Computed values

formula, system, functional, remark, ΔG(lower → upper point) at T = 25 °C using the barrier-determining pair from ωB97M-V [kJ mol⁻¹]
aqueous oxidation of the Si-P bond of SiH2(OH)-PH2 (a cluster model of phosphorus-doped silicon) by H2O2 with HF, "1 mol dm⁻³ preassociated etchant, 3 further water molecules treated explicitly, oxidation in more than one elementary step", B3LYP-D4/C-PCM, this method missed its lab check, 75.8
"aqueous Ge(OH)₃-OGe(OH)₃ + HF reaction (Ge–O cleavage, GeO₂ cluster model)", "no added explicit waters, c(etchant) = 1 mol dm⁻³, via an associative pathway", B3LYP-D4/C-PCM, this method missed its lab check, 69.2
"aqueous Sn(OH)-OSnOH + H₃PO₄ reaction (Sn–O cleavage, SnO cluster model)", "pathway with the entering group first bound to the metal, at 1 M etchant with 3 more explicit waters", B3LYP-D4/C-PCM, "this method missed its lab check; rough, as its top isn't a saddle; the metal has fewer neighbors than in many solids, so may react far more easily than its film; the metal may hold too few waters; ωB97M-V's barriers on metals are below measured ones; forms with a further bridge, which can be much lower, were left out", 32.4
reaction of water with Si(SiH₃)₃-Br (a cluster model for silicon previously etched with a halogen) that breaks the Si-Br bond in aqueous solution, "pure water, 6 explicit water molecules added, via the associative pathway", B3LYP-D4/C-PCM, "this method missed its lab check; rough, as its top isn't a saddle", 32.5
"aqueous cleavage of the Si-O bond of Si(OH)-O at a corner of the cube Si8O12, whose other corners bear H (a cluster model of SiO2) by HF", "with 3 extra explicit water molecules and 1 M etchant, via an associative route", B3LYP-D4/C-PCM, this method missed its lab check, 68.0
OH⁻-induced splitting of the Si–N bond of the water-solvated silicon nitride cluster Si(NH₂)₂(OH)-NHSiH₃, "with 4 extra explicit water molecules and 1 M etchant, via an associative route", B3LYP-D4/C-PCM, this method missed its lab check; ωB97M-V's Si-N barriers are far below those from measured etch rates, 66.1
the aqueous cleavage of the Si-N bond of Si(OSiH3)(NH2)2-NHSiH3 (a cluster model of silicon oxynitride) by H2PO4⁻, "3 further explicit waters, etchant at 1 mol/L, associative path", B3LYP-D4/C-PCM, this method missed its lab check; ωB97M-V's Si-N barriers are far below those from measured etch rates, 27.7
"aqueous ScCl₂(H₂O)-OSc(OH)₂(H₂O) + HF reaction (Sc–O cleavage, Sc₂O₃ cluster model)", "pathway with the entering group first bound to the metal, at 1 M etchant with 3 more explicit waters", B3LYP-D4/C-PCM, "this method missed its lab check; the metal has fewer neighbors than in many solids, so may react far more easily than its film; the metal may hold too few waters; ωB97M-V's barriers on metals are below measured ones; forms with a further bridge, which can be much lower, were left out", 51.8
"breaking of the Si-Ge bond in a cluster model of SiGe, Si(GeH₃)(OH)₂-GeH₃, on reaction with HF₂⁻ in the aqueous phase", "with 2 extra explicit water molecules and 1 M etchant, via an associative route", B3LYP-D4/C-PCM, this method missed its lab check; ωB97M-V's barriers for Ge and SiGe are far above those from measured etch rates, 53.4
the aqueous oxidation of the Al-P bond of Al(OH)2(H2O)-PH2 (a cluster model of AlP) by Br2, "3 further explicit waters, etchant at 1 mol/L, multistep oxidation", B3LYP-D4/C-PCM, "this method missed its lab check; rough, as its top isn't a saddle; the metal has fewer neighbors than in many solids, so may react far more easily than its film; the metal may hold too few waters; ωB97M-V's barriers on metals are below measured ones", -5.4
"breaking of the Sc-N bond in a cluster model of ScN, Sc(OH)F(H₂O)-NHSc(OH)₂(H₂O), on reaction with OH⁻ in the aqueous phase", "with 3 extra water molecules treated explicitly, 1 mol L⁻¹ etchant, via hydrolysis", B3LYP-D4/C-PCM, "this method missed its lab check; the metal has fewer neighbors than in many solids, so may react far more easily than its film; the metal may hold too few waters; ωB97M-V's barriers on metals are below measured ones; forms with a further bridge, which can be much lower, were left out", 52.2
the aqueous cleavage of the Al-P bond of Al(OH)2(H2O)-PH2 (a cluster model of AlP) by HF, "3 further explicit waters, etchant at 1 mol/L, a path on which the metal first binds the new group", B3LYP-D4/C-PCM, "this method missed its lab check; the metal has fewer neighbors than in many solids, so may react far more easily than its film; the metal may hold too few waters; ωB97M-V's barriers on metals are below measured ones", 33.2
aqueous oxidation of the Si-Si bond of Si(OH)3-Si(OH)3 (a cluster model of silicon) by peracetic acid, "3 extra explicit H2O, [etchant] = 1 M, multistep oxidation pathway", B3LYP-D4/C-PCM, this method missed its lab check, 68.0
Si–Si bond-breaking reaction between HF and the silicon model molecule SiH₃-SiH₃ in H2O solution, "1 extra explicit H2O, 1 M etchant, direct path, no adduct", B3LYP-D4/C-PCM, this method missed its lab check; a structure keeps a stray imaginary mode, 171.8
the aqueous cleavage of the Hf-O bond of Hf(OH)F2-OHf(OH)3 (a cluster model of HfO2) by H3PO4, "3 further explicit waters, etchant at 1 mol/L, a path on which the metal first binds the new group", B3LYP-D4/C-PCM, "this method missed its lab check; the metal has fewer neighbors than in many solids, so may react far more easily than its film; the metal may hold too few waters; ωB97M-V's barriers on metals are below measured ones; forms with a further bridge, which can be much lower, were left out", 39.2
Si–Ge bond oxidation reaction between Si(OH)₃-GeH₃ (cluster representation of SiGe) and the aqueous H₂O₂/NH₃ system, "1 mol dm⁻³ preassociated etchant, 3 further water molecules treated explicitly, oxidation in more than one elementary step", B3LYP-D4/C-PCM, this method missed its lab check; ωB97M-V's barriers for Ge and SiGe are far above those from measured etch rates, 46.4
Ti-N bond rupture in aqueous solution for the cluster Ti(OH)₃-NHTi(OH)₃ (model of the oxidized Ti nitride surface) attacked by HO₂⁻ with its O-O bond left intact, "pathway with the entering group first bound to the metal, at 1 M etchant with 3 more explicit waters", B3LYP-D4/C-PCM, "this method missed its lab check; the metal has fewer neighbors than in many solids, so may react far more easily than its film; the metal may hold too few waters; ωB97M-V's barriers on metals are below measured ones; forms with a further bridge, which can be much lower, were left out", 14.4
SiGe cluster model Si(GeH₃)₃-H undergoing Si-H oxidation by aqueous ClO⁻, "3 extra explicit H2O, [etchant] = 1 M, multistep oxidation pathway", B3LYP-D4/C-PCM, "this method missed its lab check; only the oxidant's O transfer was searched, and its Cl transfer may be much faster", 81.0
water-driven Si-H bond cleavage of the silicon native oxide model Si(OSiH₃)(SiH₃)₂-H in aqueous solution with NH₃ assisting, "with 3 extra explicit water molecules and 1 M etchant, via an associative route", B3LYP-D4/C-PCM, this method missed its lab check, 77.5
hydrolytic cleavage of the indium–phosphorus bond of the InP model compound In(OH)₂(H₂O)-PH₂ by H2O in an aqueous medium, "hydrolysis pathway, in pure water, 4 extra water molecules treated explicitly", B3LYP-D4/C-PCM, "this method missed its lab check; the metal has fewer neighbors than in many solids, so may react far more easily than its film; the metal may hold too few waters; ωB97M-V's barriers on metals are below measured ones", 83.5
neutral aqueous hydrolysis of SiH(SiH₃)(OH)-H (a molecular model of silicon) at the Si–H bond, "pure water, 3 explicit water molecules added, via the associative pathway", B3LYP-D4/C-PCM, this method missed its lab check, 111.8
hydrolytic cleavage of the germanium–silicon bond of the SiGe model compound GeH₂(SiH₃)-SiH₃ by H2O in an aqueous medium, "adduct-free direct route in pure H₂O, 4 explicit waters in addition to the reactants", B3LYP-D4/C-PCM, this method missed its lab check; a structure keeps a stray imaginary mode; ωB97M-V's barriers for Ge and SiGe are far above those from measured etch rates, 207.7
the aqueous cleavage of the Si-Si bond of Si(SiH3)3-SiH3 (a cluster model of silicon) by acid hydrolysis with H3O⁺, "3 further explicit waters, etchant at 1 mol/L, dissociative path", B3LYP-D4/C-PCM, "this method missed its lab check; probably too high, as the hydronium must stay beside the bond", 211.5
"aqueous cleavage of the Zn-O bond of Zn(OH)(H2O)2-OZn(OH)(H2O)2 (a cluster model of an oxide of In, Ga, Zn or Sn, such as IGZO or ITO) by two HF", "explicit solvation by 3 extra waters, 1 molar etchant in preassociated form, bond from metal to entering group formed first", B3LYP-D4/C-PCM, "this method missed its lab check; the metal has fewer neighbors than in many solids, so may react far more easily than its film; the metal may hold too few waters; ωB97M-V's barriers on metals are below measured ones; forms with a further bridge, which can be much lower, were left out", 11.7
cleavage of the Si–Si bond in the Si cluster model SiH₂(SiH₃)-SiH₃ by HF in water, "direct reaction in 1 M etchant without forming an adduct, 4 extra explicit solvent waters", B3LYP-D4/C-PCM, this method missed its lab check, 127.4
cleavage by aqueous HF of the Ti–N bond in a Ti(OH)₃-NHTi(OH)₃ cluster modeling the oxidized surface of titanium nitride, "pathway with the entering group first bound to the metal, at 1 M etchant with 3 more explicit waters", B3LYP-D4/C-PCM, "this method missed its lab check; rough, as its top isn't a saddle; the metal has fewer neighbors than in many solids, so may react far more easily than its film; the metal may hold too few waters; ωB97M-V's barriers on metals are below measured ones; forms with a further bridge, which can be much lower, were left out", 4.0
B–O scission in [B(OH)₃–OSiH₃]⁻ by HF in aqueous solution (BSG cluster model), dissociative route in 1 M etchant with 3 extra explicit solvent waters, B3LYP-D4/C-PCM, this method missed its lab check, 38.8
aqueous cleavage of the Si-O bond of Si(CH3)2-O in the ring Si(CH3)2O(SiH2O)3 (a cluster model of a low-k organosilicate) by water (helped by H3PO4), "direct reaction in 1 M etchant without forming an adduct, 3 extra explicit solvent waters", B3LYP-D4/C-PCM, this method missed its lab check, 100.5
"breaking of the Si-O bond in a cluster model of SiO₂, Si(OSiH₃)₃-OSiH₃, on reaction with H₂F₃⁻ in the aqueous phase", "with 3 extra explicit water molecules and 1 M etchant, via an associative route", B3LYP-D4/C-PCM, this method missed its lab check, 69.7
aqueous cleavage of the Si-Si bond of SiF3-SiH2PH2 (a cluster model of phosphorus-doped silicon) by water, "pure water, 3 explicit water molecules added, via the associative pathway", B3LYP-D4/C-PCM, this method missed its lab check, 104.1
aqueous cleavage of the Si-O bond of Si(CH3)2-O in the ring Si(CH3)2O(SiH2O)3 (a cluster model of a low-k organosilicate) by acid hydrolysis with H3O⁺, "with 3 extra explicit water molecules and 1 M etchant, via an associative route", B3LYP-D4/C-PCM, "this method missed its lab check; probably too high, as the hydronium must stay beside the bond", 104.8
the aqueous cleavage of the In-N bond of InCl2(H2O)-NHIn(OH)2(H2O) (a cluster model of InN) by H3PO4, "3 further explicit waters, etchant at 1 mol/L, a path on which the metal first binds the new group", B3LYP-D4/C-PCM, "this method missed its lab check; the metal has fewer neighbors than in many solids, so may react far more easily than its film; the metal may hold too few waters; ωB97M-V's barriers on metals are below measured ones; forms with a further bridge, which can be much lower, were left out", 76.6